DFT results

Formula	Space group	System	Functional	Isotropic surface stress f (tensile positive) [N/m]
Bi2PdO4	P4/ncc, #130	(001) surface plane, outermost layer PdO4, subsurface 4 Bi	DFT (r2SCAN)	0.8